First-principles data

The (11-20) surface of CsRbSnF6 in P3m1 (9.3 Å film) was studied in revPBE, where its EA equals 2.9 eV. Within PBEsol, the (11-20) surface of Mg3P2 in P-3m1 (6.2 Å film) is found to have an EA of 4.0 eV.